Calculations on RbAsS2 (Cc) (+1% biaxial strain in the (010) plane) with r2SCAN yield a distance from Rb to its farthest first-shell neighbor of 3.703 Å and an out-of-plane strain ε_⊥ for the (010) orientation of -0.485 %.
With r2SCAN, we obtain for Cd2SrRb2S4 (C2/m) (biaxial ε_∥ = +1%, (001) plane) a distance from Rb to its farthest first-shell neighbor of 4.309 Å and an out-of-plane strain ε_⊥ for the (001) orientation of -0.529 %.